{"formula": "Pd4Ti3As4", "sg": "Pm", "xc": "r²SCAN", "elastic modulus c44 [GPa]": 48.8, "elastic modulus c55 [GPa]": 50.5, "elastic modulus c66 [GPa]": 71.4, "elastic modulus c15 [GPa]": 1.6, "elastic modulus c25 [GPa]": -1.4, "elastic modulus c35 [GPa]": 4.6}